Computed values

crystal; system; functional; remark; (0/+2) level's depth below the conduction band minimum [eV]; (0/+2) level relative to the valence band maximum [eV]
self-trapped holes (a peroxide at charge +2) in amorphous Ga-Zn oxide (Ga:Zn = 1:1); on atoms within a few Å of an O site at the top of the valence band, originally bonded to Ga at 1.99 Å, Zn at 2.00 Å, Zn at 2.04 Å, Ga at 2.05 Å; HSE06; "a learned potential made the glass; not checked against measurements, and a related check on crystals missed; one site in one model"; 2.00; 0.83